Computed values

Calculations on the (10-11) Cu2Sb3 surface [No. 167] (film thickness 14.0 Å) with LDA yield a work function of 4.62 eV.
Calculations on a neutral P interstitial in ScNi2P2 [P-3m1] (30-atom cell) with r²SCAN yield a largest shift of a host atom of 1.624 Å.